Calculated properties

| formula | symmetry | system | functional | result | measured |
|---|---|---|---|---|---|
| RhGaFeCuO₅ | P3m1, trigonal | - | r2SCAN+U+rVV10 | bulk modulus B0 204 GPa | - |
| gallium aluminum oxide GaAl₃O₆ | Cm, monoclinic | - | DFT-r2SCAN | total magnetic moment per atom 0.00 μB/atom | - |
| MnCuTeO₅F | Pna2₁, orthorhombic | - | DFT-HSE06 | volume per atom 11.2 A^3/atom | - |
| B20 CoSi | P213 | - | DFT-r2SCAN | volume per atom 10.5 A^3/atom | - |
| niobium molybdenum manganese boride NbMoMnB₂ | P4/mbm, tetragonal | j: 0.71, double counting: fixed, kelvin: 600 | PBEsol+DMFT at 600 K with J = 0.71 eV and a fixed double counting, paramagnetic | gap in the paramagnetic DMFT spectral function 0.0 eV; maximum persistent local magnetic moment along one axis in the paramagnetic state (DMFT) 1.50 μB; largest DMFT instantaneous local moment m_inst along the spin quantisation axis 2.38 μB | - |
| Ag4Cr5V3Se16 | P2/m | - | r2SCAN+rVV10 | mass per unit volume 5.82 g/cm^3; energy relative to competing phases 22 meV/atom; atomization energy per atom 3.86 eV per atom; N(EF) 0.41 per eV per atom | - |
| CdTe | P-3m1 | (10-10) surface | r2SCAN+rVV10 | surface energy σ 0.20 J/m² | - |
| MnOs2O6 | C2/m | (10-1) surface | DFT-r2SCAN | surface energy σ 1.39 J/m² | - |
| aluminum bismuth phosphide Al₂BiP | I4̄2d, tetragonal | - | DFT-HSE06 | computed energy gap 1.45 eV | - |
| manganese niobium sulfide MnNbS₂ | R3m, rhombohedral | - | DFT-r2SCAN | total magnetic moment per atom 1.00 μB/atom | - |
| Cu3Sb2 | Pnma | - | r2SCAN+rVV10 | enthalpy of formation 0.12 eV per atom | - |
| sodium cadmium oxide Na₄CdO₃ | P1̄, triclinic | - | derived from G₀W₀@HSE06 | band gap increase from HSE06 to G0W0 1.28 eV | - |
| AgAuRu2Se5 | Pca21 | - | r2SCAN+rVV10 | total magnetic moment per atom 0.00 μB/atom | - |
| copper gallium silicide CuGa₂Si₂ | Cmcm, orthorhombic | - | DFT-r2SCAN | total magnetic moment per atom 0.00 μB/atom | - |
| yttrium scandium germanide YSc₂Ge | Cmcm, orthorhombic | - | DFT-r2SCAN | mass per unit volume 4.32 g/cm^3; energy relative to competing phases 37 meV/atom; atomization energy per atom 4.62 eV per atom; N(EF) 0.59 per eV per atom | - |
| silicon disulfide | P4₂/nmc, tetragonal | - | DFT-r2SCAN | total magnetic moment per atom 0.00 μB/atom | - |
| titanium zinc carbide Ti₃ZnC₂ | P6₃/mmc, hexagonal | - | DFT-PBEsol | bulk modulus B0 157 GPa | - |
| PBr5 | Pmmn | - | r2SCAN+rVV10 | mass per unit volume 3.58 g/cm^3; atomization energy per atom 2.16 eV per atom | PBr5 (Pbcm): density = 3.61 g/cm³ |
| NbTa₂Zr₆C₂N₇ | P6₃mc, hexagonal | - | DFT-r2SCAN | atomization energy per atom 7.42 eV per atom; N(EF) 0.223 per eV per atom | - |
| barium scandium oxide Ba₃Sc₄O₉ | P6₃/m, hexagonal | - | DFT-r2SCAN | shear modulus G 57 GPa; Young modulus 147 GPa | - |
| GeSb₂S₇ | P1, triclinic | - | r2SCAN+rVV10 | mass per unit volume 3.49 g/cm^3; energy relative to competing phases 58 meV/atom; atomization energy per atom 3.34 eV per atom | - |
| lithium chromium technetium oxide LiCrTc₂O₆ | R3, rhombohedral | - | derived from the RPA on the spins' coupling (on r2SCAN+U's orbitals) | RPA stabilization energy of the lowest antiferro- or ferrimagnetic order over FM 125 meV per magnetic atom | - |
| Re2OsC | P63mc | - | DFT-r2SCAN | mass per unit volume 19.59 g/cm^3; energy relative to competing phases 56 meV/atom; atomization energy per atom 7.73 eV per atom; N(EF) 0.38 per eV per atom | - |
| CoGaO3 | R-3 | no spin | r2SCAN+U | mass per unit volume 6.45 g/cm^3 | - |
| Mn₂Co₂Al₃ intermetallic | I4/mmm, tetragonal | - | DFT-r2SCAN | E(lowest collinear) − E(spin spiral) 0.0 meV per magnetic atom; turn angle per unit length of the magnetic spiral 0 ° per nm; canting angle from collinear alignment of the spin spiral's closest spins that rotate relative to each other 0.00 degrees | - |
| Pd₂ZnSiO₅ | P2/m, monoclinic | - | DFT-r2SCAN | total magnetic moment per atom 0.00 μB/atom | - |
| Al₂O₅C | P6₃/mmc, hexagonal | - | r2SCAN+rVV10 | total magnetic moment per atom 0.00 μB/atom | - |
| silver zinc platinum sulfide Ag₂ZnPtS₄ | P3m1, trigonal | - | r2SCAN+rVV10 | mass per unit volume 6.43 g/cm^3; energy relative to competing phases 114 meV/atom; atomization energy per atom 3.64 eV per atom | - |
| rock-salt tin telluride | Fm3̄m, cubic | - | r2SCAN+rVV10 | computed energy gap 0.00 eV | band gap = 0.3 eV (rock-salt, 0 K, direct) |
| LiSc₂Cr₃O₁₂C₂ | R3̄, rhombohedral | - | DFT-r2SCAN | mass per unit volume 3.72 g/cm^3; atomization energy per atom 5.96 eV per atom | - |
| LaMnF6 | P-1 | - | DFT-HSE06 | total magnetic moment per atom 0.00 μB/atom | - |
| copper tin arsenide CuSn₃As₅ | Cm, monoclinic | - | r2SCAN+rVV10 | volume per atom 24.8 A^3/atom | - |